First-principles data

When LiNiMn2F7 (Imma) is calculated with r²SCAN+U (remark: the magnetic order is undecided), the net moment is 0.00 μB per atom.
When monoclinic Li5Al3Mo2O10 (C2/m) is calculated with r²SCAN+U, the net moment is 0.00 μB per atom.
When half-Heusler TiNiSi is calculated with PBE, the net moment is 0.00 μB per atom.
We ran r2SCAN on orthorhombic CsAuS (Cmcm) and found that its net moment is 0.00 μB per atom.
When KAuSb (Cmcm) is calculated with r2SCAN, the net moment is 0.00 μB per atom.
We ran r2SCAN on orthorhombic BeB4O4N2 (C222) and found that its net moment is 0.00 μB per atom.
We ran rev-vdW-DF2 on monoclinic Sn3Ge2As2Te5 (Cm) and found that its net moment is 0.00 μB per atom.
When rhombohedral MnTi(BO3)2 (R-3) is calculated with r²SCAN+U (remark: the magnetic order is undecided), the net moment is 0.00 μB per atom.
When tetragonal GdAu2 (I4/mmm) is calculated with r2SCAN, the net moment is 0.00 μB per atom.
When triclinic Tb2CuGe4O12 (P-1) is calculated with PBE (remark: 4f moments left out), the net moment is 0.00 μB per atom.
We ran PBE on LiCuO (I4/mmm) and found that its net moment is 0.00 μB per atom.
We ran r²SCAN+rVV10 on monoclinic Te2O2F4 (P21/c) and found that its net moment is 0.00 μB per atom.
We ran r²SCANh on orthorhombic lithium metagermanate (Cmc21) and found that its net moment is 0.00 μB per atom.
When cubic Gd3AuN (Pm-3m) is calculated with r2SCAN, the net moment is 4.57 μB per atom.
When tetragonal CsAuC2 (P4/mmm) is calculated with HSE06, the net moment is 0.00 μB per atom.
We ran r²SCAN+U+rVV10 on orthorhombic rubidium tetrachloroferrate(III) (Amm2) and found that its net moment is 0.00 μB per atom.
When orthorhombic ScPtGa4 (Cmcm) is calculated with r2SCAN, the net moment is 0.00 μB per atom.
We ran r2SCAN on monoclinic K2FeAu(CN)4 (P2/m) and found that its net moment is 0.25 μB per atom.
We ran r²SCAN+rVV10 on trigonal AlGeTe (P-3m1) and found that its net moment is 0.00 μB per atom.
We ran r²SCAN+rVV10 on monoclinic AgTe2I (P21/c) and found that its net moment is 0.00 μB per atom.
When KZnCrO3 (R3m) is calculated with r2SCAN (remark: the magnetic order is undecided), the net moment is 0.00 μB per atom.
When rhombohedral Li2(HF2)F (R-3m) is calculated with PBE, the net moment is 0.00 μB per atom.
When orthorhombic gallium oxybromide (Pca21) is calculated with r²SCAN+rVV10, the net moment is 0.00 μB per atom.
When rhombohedral KU4O9(OH)3 (R3) is calculated with r²SCAN+U, the net moment is 0.00 μB per atom.
We ran r²SCAN+rVV10 on VBO4 (I-4) and found that its net moment is 0.00 μB per atom.
We ran r²SCAN+rVV10 on trigonal YAgZn2Te4 (P3m1) and found that its net moment is 0.00 μB per atom.
We ran r2SCAN on tetragonal VReMn (I4mm) and found that its net moment is 0.00 μB per atom.
When trigonal CaMg2SbAs (P3m1) is calculated with r2SCAN, the net moment is 0.00 μB per atom.
We ran HSE06 on hexagonal CaPtO3 (P6322) and found that its net moment is 0.00 μB per atom.
We ran r2SCAN on orthorhombic Cs2AgAs (Cmcm) and found that its net moment is 0.00 μB per atom.
We ran r2SCAN on trigonal NbVCN (P-3m1) and found that its net moment is 0.00 μB per atom.
When hexagonal BaCr3S3 (P63/m) is calculated with r2SCAN, the net moment is 0.57 μB per atom.